{"formula": "hexagonal lanthanum(III) oxide", "sg": "#164", "case": "Ni substitutional on La, charge -2, spin 1/2, about C1 symmetry, nucleus: La with 7 O at 2.37 to 2.74 Å and 1 Ni at 3.00 Å, 3.0 Å from the atom with the most spin", "xc": "PBEsol on HSE06 geometries", "remark": "hardly checked against measurements for such a metal; the isotropic part lacks core polarization", "isotropic ¹³⁹La hyperfine coupling a [MHz]": -5.07, "axial ¹³⁹La hyperfine coupling b (A∥ = a + 2b) [MHz]": -0.56}